Simulation summary

Within DFT (PBEsol), bcc In is found to have a unit cell dimension a of 3.705 Å, a theoretical density of 7.495 g/cm3, a ⟨dNN⟩ of 3.209 Å and a shortest interatomic distance of 3.209 Å. When In (distorted fcc, I4/mmm) is measured, the density is 7.3 g/cm³.

A F substitutional on O (site 1 of 2) in γ-BeLi₂O₄Si (6.25% F doping) was studied in DFT (PBEsol), where its unit cell dimension a equals 6.936 Å, its b-axis length equals 6.992 Å, its lattice constant c equals 6.118 Å, its mean dopant–neighbour distance over the 2 closest atoms equals 1.725 Å and its volume change per atom equals 2.261 %.

Within DFT (PBE), rock-salt NSc (No. 225) is found to have a unit cell dimension a of 4.510 Å. When it is measured, a = 4.505 Å (NaCl type).

Within DFT (PBEsol), Sb4SeTe5 (P-1) is found to have a unit cell dimension a of 4.228 Å, a b-axis length of 7.314 Å and a lattice constant c of 10.21 Å.